With HSE06, we obtain for Zn₂GaAl [No. 12] (at 4 GPa) a N(E) within ~0.2 eV of EF of 0.268 states/eV per atom and an average electron speed at the Fermi level of 15.01 10⁵ m/s.

Calculations on PtAg [No. 164] with LDA yield a N(E) within ~0.2 eV of EF of 0.716 states/eV per atom and an average electron speed at the Fermi level of 5.155 10⁵ m/s.